PBEsol gives a thin film exposing the (100) face of WMoCr (thickness ≈ 9 Å, indices referred to the ordered cell, V substituted for the outermost Cr) an electron work function of 4.16 eV.

SCAN predicts that Hf substituting for Nb in ZrNbV2Ge2 (P4mm) (1 in 4) has a density of states within about 0.4 eV of the Fermi energy of 0.458 states/eV per atom.